Calculated properties

We ran PBEsol+DMFT on Mn-site Ga (next to 4 Co and 4 Mn) in Mn2CoAl in F-43m (site fraction 1/16) and found that its largest long-lived d-shell local moment in the paramagnetic state is 3.245 μB and its max. instantaneous d moment is 3.474 μB.
We ran GW (G₀W₀@r²SCAN) on the (11-20) surface of MgPbSnSe3 in P3m1 (4.1 Å film) and found that its theoretical Eg^dir is 3.726 eV.
We ran DFT (PBEsol) on Sn-site Zn (site 1 of 2) in Mn2FeSn3 in Cmmm (site fraction 1/18) and found that its density of states within about 0.4 eV of the Fermi energy is 0.559 states/eV per atom, its spin polarization near the Fermi level is -36.29 %, its cell spin magnetic moment is 36.71 μB and its highest spin magnetic moment among all atomic sites is 2.471 μB.
When the Ta7Cr6 (10-11) surface in R-3m (12.6 Å slab) is calculated with hybrid DFT (HSE06), the theoretical Eg is 0.00 eV.
We ran rVV10 on the BaIrCu (100) surface in C2/m (15.9 Å slab) and found that its density of states within about 0.2 eV of the Fermi energy is 0.465 states/eV per atom.
When a neutral Bi-on-Sb antisite in Sc2SbBi in R-3m (28-atom cell) is calculated with rev-vdW-DF2, the density of states within about 0.4 eV of the Fermi energy is 0.228 states/eV per atom.
We ran SG4 on the (10-10) surface of CaMgIn in P-62m (6.9 Å film) and found that its theoretical Eg is 0.00 eV.
We ran DFT (PBEsol) on Zr substituting for Sc (8-fold site) in Sc3NiC4 in Immm (1 in 12) and found that its density of states within about 0.4 eV of the Fermi energy is 0.308 states/eV per atom.
When the TiGa2 (001) surface in I41/amd (6.0 Å slab) is calculated with vdW-DF-cx (remark: doubtful: it includes the strain energy of another functional's geometry), the γ_surf is 1.59 J m-2.
We ran DFT (r2SCAN) on Li2Cu2In8AsP3S8 in Pm and found that its formation energy from the elements is -0.70 eV atom⁻¹.
We ran DFT (PBEsol) on Y-site Lu in Y2Zn2In in P4/mbm (site fraction 1/12) and found that its density of states within about 0.4 eV of the Fermi energy is 0.751 states/eV per atom.
We ran DFT (r2SCAN) on a neutral As vacancy (next to 4 Al) in GaAl3As2P2 in Pm (32-atom cell) and found that its mean outward NN displacement Δr around the defect is -0.228 Å and its max. displacement of host atoms is 0.456 Å.
We ran r²SCAN+SOC on SrRuIrSi2 in I-4m2 and found that its density of states within about 0.4 eV of the Fermi energy is 0.394 states/eV per atom.
When a neutral vacant Cs site in CsRhSe2 in R3m (28-atom host supercell, chemical potentials taken from the elemental phases) is calculated with hybrid DFT (HSE06) (remark: doubtful: it includes the strain energy of another functional's geometry), the formation energy is 1.72 eV.
We ran PET-OMat-S (machine-learned potential) on LaYAsSb in R3m and found that its formation energy from the elements is -1.37 eV atom⁻¹.
When Ti2Pt9Zn in P4/mmm is calculated with AM05, the density of states within about 0.4 eV of the Fermi energy is 0.520 states/eV per atom.